With DFT-r2SCAN, we obtain for non-crystalline S₀.₃₉Sb₀.₃₃Te₀.₁₇Ag₀.₁₁ (remark: a learned potential made the glass) a static dielectric constant of 25.8.
Calculations on amorphous Si77Al13La10 oxide with DFT-r2SCAN (remark: a learned potential made the glass) yield a static dielectric constant of 5.91.
With DFT-r2SCAN, we obtain for non-crystalline Zn₀.₃₃Si₀.₃In₀.₂₉Hf₀.₀₈O₁.₅₂ (remark: a learned potential made the glass) a static dielectric constant of 11.8.
Calculations on non-crystalline Al₀.₇₁Hf₀.₁₆Zr₀.₀₇Y₀.₀₆O₁.₆₁ with DFT-r2SCAN (remark: a learned potential made the glass) yield a static dielectric constant of 13.1.
Calculations on non-crystalline aluminum hafnium strontium oxynitride (Hf/(Al+Hf+Sr) = 0.26, Sr/(Al+Hf+Sr) = 0.19, N/(N+O) = 0.47) with DFT-r2SCAN (remark: a learned potential made the glass) yield a static dielectric constant of 14.2.
Calculations on non-crystalline Zr₀.₄₆Hf₀.₂₇Ti₀.₂₇Ox with DFT-r2SCAN (remark: a learned potential made the glass) yield a static dielectric constant of 22.4.
With DFT-r2SCAN, we obtain for non-crystalline Al₀.₅₇Ba₀.₂₂Ti₀.₂₁O₁.₄₉ (remark: a learned potential made the glass) a static dielectric constant of 12.3.
Calculations on non-crystalline InSnGaOx (In:Sn:Ga = 58:26:16) with DFT-r2SCAN (remark: a learned potential made the glass) yield a static dielectric constant of 16.1.
Calculations on amorphous Hf45Zr35Si20 oxide with DFT-r2SCAN (remark: a learned potential made the glass) yield a static dielectric constant of 17.6.
With DFT-r2SCAN, we obtain for amorphous Si72Ca17B11 oxynitride with 59% N (remark: a learned potential made the glass) a static dielectric constant of 8.20.
With DFT-r2SCAN, we obtain for non-crystalline Hf₀.₅₉Nb₀.₂Si₀.₁₁Al₀.₁O₂.₀₅ (remark: a learned potential made the glass) a static dielectric constant of 16.7.
Calculations on non-crystalline Al₀.₅₁B₀.₂₈Ca₀.₂₁O₁.₄ with DFT-r2SCAN (remark: a learned potential made the glass) yield a static dielectric constant of 8.03.
Calculations on non-crystalline hafnium silicon aluminum oxynitride (Si/(Hf+Si+Al) = 0.21, Al/(Hf+Si+Al) = 0.12, N/(N+O) = 0.05) with DFT-r2SCAN (remark: a learned potential made the glass) yield a static dielectric constant of 14.3.
Calculations on amorphous Hf62Si19Mg13Al6 oxide with DFT-r2SCAN (remark: a learned potential made the glass) yield a static dielectric constant of 14.2.
With DFT-r2SCAN, we obtain for non-crystalline aluminum lanthanum barium oxynitride (La/(Al+La+Ba) = 0.15, Ba/(Al+La+Ba) = 0.14, N/(N+O) = 0.32) (remark: a learned potential made the glass) a static dielectric constant of 12.3.
With DFT-r2SCAN, we obtain for non-crystalline Te₀.₃₉As₀.₃₄Ge₀.₂₇ (remark: a learned potential made the glass) a static dielectric constant of 16.3.